* IrCoMg (space group Imma, No. 74): DFT-r2SCAN resistivity times mean free path along worst axis 17.3 ×10⁻¹⁶ Ω m²